{"compound": "orthorhombic ordered Ga0.75Al0.25As", "space_group": "Amm2", "system": "[100], [010] shear strain component = +4.5%", "method": "DFT-PBEsol", "lowest ω_opt(Γ) (< 0 if imaginary) [cm-1]": 55.62}
{"compound": "orthorhombic CdAg7", "space_group": "Cmmm", "system": "+1% isotropic strain within the (010) plane", "method": "DFT-PBEsol", "N(E) within ~0.2 eV of EF [states/eV per atom]": 0.263, "⟨σ∥⟩ (tension positive) [GPa]": 1.104}